First-principles data

At the r2SCAN level, Be1 Li1 Sb1 in P6_3mc shows a density of 4.49 g/cm³ and an energy above competing phases of 14 meV/atom.

At the r2SCAN+rVV10 level, Br1 Cl1 Zr1 in P-3m1 shows a density of 4.94 g/cm³, an energy above competing phases of 11 meV/atom and a cohesive energy of 4.69 eV/atom.

According to r2SCAN, Ni2 Pt1 Rh1 Zn4 in I4/mmm has a density of 11.14 g/cm³, a cohesive energy of 3.70 eV/atom and a states at Fermi level of 0.244 per eV per atom.

At the r2SCAN+rVV10 level, Hg1 Si1 Te4 Tl2 in I-42m shows a density of 7.58 g/cm³ and a cohesive energy of 2.79 eV/atom. In the lab, Hg1 Si1 Te4 Tl2 (I-42m) shows a density of 7.687 g/cm³ (tetragonal, X-ray density).

According to r2SCAN, delafossite AgAlO2 in R-3m has a density of 6.28 g/cm³ and an energy above competing phases of -59 meV/atom.

According to r2SCAN, Ag1 Al3 Lu3 Ni2 in P-62m (nonmagnetic calculation) has a density of 8.48 g/cm³, a cohesive energy of 4.50 eV/atom and a states at Fermi level of 0.661 per eV per atom.

According to r2SCAN, YRh2B2 in Fddd has a density of 7.37 g/cm³, an energy above competing phases of 15 meV/atom, a cohesive energy of 6.24 eV/atom and a states at Fermi level of 0.39 per eV per atom.

At the PBE level, As3 Co1 Fe2 Mn3 in Amm2 shows a density of 7.97 g/cm³, an energy above competing phases of 8 meV/atom, a cohesive energy of 4.13 eV/atom and a states at Fermi level of 0.60 per eV per atom.